amorphous In-Ga-Zn oxide (In:Ga:Zn = 3:1:1), In atom (bonded to 5 O at 2.05 to 2.24 Å), defect-free, quenched sample 8 by r²SCAN with semicore states (remark: such values missed their lab check, which had only other elements; a learned potential made the glass) → ¹¹⁵In C_Q -269 MHz
a-InGaO (In:Ga = 3:1), In atom (bonded to 6 O; 3.96 Å from the defect) at interstitial H (charge -1; as H on metal; nearest metals In at 1.8 Å, In at 1.9 Å, In at 3.0 Å, In at 3.1 Å and In at 3.1 Å) by DFT (r2SCAN) (remark: such values missed their lab check, which had only other elements; a learned potential made the glass; usually not the lowest form at this charge) → ¹¹⁵In C_Q 145 MHz, asymmetry ηQ of the quadrupole coupling tensor 0.37
a-InGaO (In:Ga = 1:5), In atom (bonded to 5 O; 3.88 Å from the defect) at interstitial H (charge -1; as H on metal; nearest metals Ga at 1.5 Å, Ga at 2.6 Å, Ga at 2.7 Å, In at 2.8 Å and Ga at 3.1 Å) by DFT (r2SCAN) (remark: such values missed their lab check, which had only other elements; a learned potential made the glass; usually not the lowest form at this charge; includes a lasting rearrangement of the glass) → ¹¹⁵In C_Q 131 MHz, asymmetry ηQ of the quadrupole coupling tensor 0.84
amorphous In-Zn oxide (In:Zn = 2:1), In atom (bonded to 6 O; 4.00 Å from the defect) at an O vacancy (charge +2; the missing O was bonded to 3 In and 1 Zn; nearest metals Zn at 2.0 Å, In at 2.4 Å, In at 2.5 Å, In at 2.6 Å and In at 3.3 Å) by HSE06 on r²SCAN geometries (remark: such values missed their lab check, which had only other elements; a learned potential made the glass; the sign means little, as η is near 1) → ¹¹⁵In C_Q -266 MHz
amorphous In-Ga-Zn-O (In:Ga:Zn = 5:1:6), In atom (bonded to 5 O; 2.16 Å from the defect) at an O vacancy with one H 2.5 Å away (charge -1; as H on metal; the missing O was bonded to 3 In; the metals nearest to the vacant site are In at 1.9 Å, In at 2.2 Å, In at 2.4 Å, In at 2.5 Å and Ga at 3.6 Å) by HSE06 on r²SCAN geometries (remark: such values missed their lab check, which had only other elements; a learned potential made the glass; it may ionize in a larger cell; metals trap two of the electrons, and in HSE06 such forms are almost never as stable as charge +1; includes a lasting rearrangement of the glass) → ¹¹⁵In C_Q -215 MHz
amorphous In-Ga-Zn-O (In:Ga:Zn = 2:3:1), In atom (bonded to 6 O at 2.08 to 2.28 Å), pristine structure from quench run 4 by LAK on r²SCAN geometries (remark: such values missed their lab check, which had only other elements; a learned potential made the glass) → ¹¹⁵In C_Q 211 MHz
a-InZnO (In:Zn = 5:1), In atom (bonded to 5 O at 2.08 to 2.21 Å), pristine structure from quench run 6 by r²SCAN with semicore states (remark: such values missed their lab check, which had only other elements; a learned potential made the glass) → ¹¹⁵In C_Q 246 MHz
a-InZnO (In:Zn = 1:2), In atom (bonded to 6 O at 2.10 to 2.34 Å), pristine structure from quench run 5 by r²SCAN with semicore states (remark: such values missed their lab check, which had only other elements; a learned potential made the glass) → ¹¹⁵In C_Q 199 MHz